Simulation summary

OH-terminated amorphous SiO2 (4.1 OH nm⁻²), ethanethiol adsorbed, slab cell with a surface area of 1.45 nm²
functional: transition-state theory on HSE06-D3(BJ)//r2SCAN+rVV10
remark: not checked against measurements; one patch of a glass that a learned potential made; the slab has a lower form
Arrhenius desorption activation energy of the intact molecule at 250 °C: 0.79 eV
log10 k_des (k_des in s⁻¹) for desorption of the intact molecule at 150 °C: 6.6
log10 k_des (k_des in s⁻¹) for desorption of the intact molecule at 250 °C: 8.5
log10 k_des (k_des in s⁻¹) for desorption of the intact molecule at 350 °C: 9.7
log10 k_des (k_des in s⁻¹) for desorption of the intact molecule at 450 °C: 10.5